1. NaCa2AgSb2 (Pmn21): a calculation of effective masses (r2SCAN on HSE06's structure, without spin-orbit coupling) ⟨m_h*⟩ 0.32 m0, m*_DOS,e 0.56 m0, m*_e along the lightest axis 0.21 m0, maximum directional electron effective mass 0.90 m0, energy separation to the next conduction band at the CBM 0.83 eV, valence-band DOS effective mass 0.42 m0
2. Be1 F7 Li1 Sn1 (P2₁/c, monoclinic): HSE06, on the structure from r2SCAN+rVV10 HSE06 electronic dielectric constant 1.70